First-principles data

one rhodium atom incorporated on the iridium sublattice of IrSi at 0.6 Å below the silicon-terminated (011) face, b < a < c setting
functional: RPBE on rescaled rev-vdW-DF2 geometries
remark: the same calculation in rev-vdW-DF2 missed its lab check on pure metals
substitution energy (Rh taken from solid Rh, Ir returned to solid Ir): -0.32 eV
segregation energy (from the like site 3.5 Å deep, negative if this site is favored): 0.01 eV

one sulfur atom incorporated on the silicon sublattice of ScSi at 0.4 Å below the scandium-terminated (010) face, in the c < a < b setting, S leaves the lattice site during relaxation
functional: r²SCAN+rVV10 on rescaled rev-vdW-DF2 geometries
remark: the same calculation in rev-vdW-DF2 missed its lab check on pure metals
substitution energy (S taken from gaseous H2S minus H2, Si returned to solid Si): -1.88 eV

substitutional Pd impurity at a lattice site 2.3 Å beneath the (10-11) surface of Ru
functional: BEEF-vdW on rescaled rev-vdW-DF2 geometries
remark: the same calculation in rev-vdW-DF2 missed its lab check on pure metals
substitution energy (Pd taken from solid Pd, Ru returned to solid Ru): 0.89 eV
segregation energy (from the like site 4.4 Å deep, negative if this site is favored): 0.31 eV

Si/Ti-terminated TiSi(210) with one Ti atom 0.4 Å below the surface replaced by C, lattice parameters b < c < a, C relaxed off-site
functional: BEEF-vdW on rescaled rev-vdW-DF2 geometries
remark: the same calculation in rev-vdW-DF2 missed its lab check on pure metals
substitution energy (C taken from gaseous CH4 minus 2 H2, Ti returned to solid Ti): 4.42 eV
segregation energy (from the like site 5.1 Å deep, negative if this site is favored): -1.33 eV

Sn in place of one Si atom in the top plane of the Mo/Si-terminated tetragonal MoSi2(110) surface, Sn relaxes off the site
functional: RPBE on rescaled rev-vdW-DF2 geometries
remark: the same calculation in rev-vdW-DF2 missed its lab check on pure metals
substitution energy (Sn taken from solid α-Sn, Si returned to solid Si): 0.21 eV
segregation energy (from the like site 4.5 Å deep, negative if this site is favored): -1.96 eV

Sc in place of one Rh atom 2.2 Å below the Rh(111) surface
functional: BEEF-vdW on rescaled rev-vdW-DF2 geometries
remark: the same calculation in rev-vdW-DF2 missed its lab check on pure metals
substitution energy (Sc taken from solid Sc, Rh returned to solid Rh): -2.56 eV
segregation energy (from the like site 4.3 Å deep, negative if this site is favored): -0.51 eV

substitutional Nb impurity at a lattice site 5.4 Å beneath the (100) surface of Cu
functional: rev-vdW-DF2
remark: this method missed its lab check on pure metals
substitution energy (Nb taken from solid Nb, Cu returned to solid Cu): 1.10 eV

substitutional Ga on the Ru site in amorphous Ru46W28N26, site-averaged
functional: PBEsol on r²SCAN geometries
remark: not checked against measurements; a learned potential made the glass; only 2 sites gave a value
substitution energy (against bulk Ga and bulk Ru): -0.35 eV

Ga in place of one N atom in the top plane of the N-terminated ε-TaN(10-11) surface, Ga relaxes off the site
functional: RPBE on rescaled rev-vdW-DF2 geometries
remark: the same calculation in rev-vdW-DF2 missed its lab check on pure metals; metastable, as the impurity lies lower away from the site
substitution energy (Ga taken from gaseous GaH3 minus 3/2 H2, N returned to gaseous NH3 minus 3/2 H2): 0.25 eV
segregation energy (from the like site 4.8 Å deep, negative if this site is favored): -5.13 eV

one H atom filling a single W vacancy 5.1 Å beneath the Si-terminated (112) facet of tetragonal-phase WSi2, H off-centre in the vacancy, vacancy formation energy included
functional: rev-vdW-DF2
remark: this method missed its lab check on pure metals
substitution energy (H taken from gaseous ½ H2, W returned to solid W): 3.28 eV

substitutional Hf on the Ir site in amorphous Ir45Ta55, site-averaged
functional: r²SCAN
remark: not checked against measurements; a learned potential made the glass; only 2 sites gave a value
substitution energy (against bulk Hf and bulk Ir): 0.98 eV

Ni/Si-terminated NiSi(010) with one Si atom 5.0 Å below the surface replaced by Sb, b < a < c setting
functional: r²SCAN+rVV10 on rescaled rev-vdW-DF2 geometries
remark: the same calculation in rev-vdW-DF2 missed its lab check on pure metals
substitution energy (Sb taken from gaseous SbH3 minus 3/2 H2, Si returned to solid Si): 0.25 eV

Au on Ru's site in amorphous Ru80P20, mean over sites
functional: RPBE on r²SCAN geometries
remark: not checked against measurements; a learned potential made the glass
substitution energy (against bulk Au and bulk Ru): 0.83 eV

Si-terminated C49-TiSi2(021) surface with one Si atom 5.4 Å below it replaced by Zn, axis setting a < c < b
functional: rev-vdW-DF2
remark: this method missed its lab check on pure metals; the real surface would probably be partly covered by its own adatoms
substitution energy (Zn taken from solid Zn, Si returned to solid Si): 0.59 eV

substitutional Zn on the W site in amorphous W64B20N16, site-averaged
functional: r²SCAN
remark: not checked against measurements; a learned potential made the glass
substitution energy (against bulk Zn and bulk W): 0.96 eV

S in place of one Si atom 5.6 Å below the Si-terminated ZrSi2(021) surface, axes c < a < b
functional: BEEF-vdW on rescaled rev-vdW-DF2 geometries
remark: the same calculation in rev-vdW-DF2 missed its lab check on pure metals
substitution energy (S taken from gaseous H2S minus H2, Si returned to solid Si): 0.26 eV